Ca4Cu3In [Pmm2]; r2SCAN; mean net atomic charge of Ca from Bader analysis: 1.31 e; mean net atomic charge of Cu from Bader analysis: -1.29 e; mean net atomic charge of In from Bader analysis: -1.35 e